DFT results

crystal & space group & case & method & mean outward shift of the defect site's first shell of neighbours [Å] & largest shift of a host atom [Å] \\
\hline
calcite-type gallium orthoborate & - & neutral antisite boron on the gallium sublattice, 40 atoms per supercell & PBEsol & -0.078 & 0.309 \\
triclinic Ge3 Si3 Sn2 & P1, No. 1 & neutral silicon vacancy (site 1 of 3), 32 atoms per supercell & PBE & -0.399 & 0.595 \\